crystal; symmetry; functional; remark; E_f [eV atom⁻¹]
trigonal ordered CdSnS0.5Se1.5; P3m1; r2SCAN; -; -0.5
rhombohedral mercury hafnium iodide (HgHfI6); R-3; r2SCAN; -; -0.9
hexagonal hafnium zirconium molybdenum nitride (Hf2Zr3MoN6); P-62m; LDA; -; -1.9
La2AgCu; Fm-3m; BEEF-vdW; -; -0.2
tetragonal barium lutetium arsenide (BaLu2As2); I4/mmm; HSE06; -; -1.1
Li3Sc3Ag3AlGa2; Imm2; MACE-MPA-0 (machine-learned potential); -; -0.3
Ti2Mo; I4/mmm; PBEsol; -; -0.1
monoclinic ordered In0.25Al0.5Ga0.25As0.25Sb0.75; Pm; HSE06; -; -0.3
CuNi2InSb; P3m1; PBEsol; -; -0.1
tetragonal Ru2GeAl; P4/mmm; optB86b-vdW; -; -0.5
rhombohedral ordered Mg0.25Cd0.5Zn0.25S; R3m; r²SCAN+D4; doubtful: it includes the strain energy of another functional's geometry; -1.1
Pb4Be2S3Se3; C2/m; HSE06; -; -0.5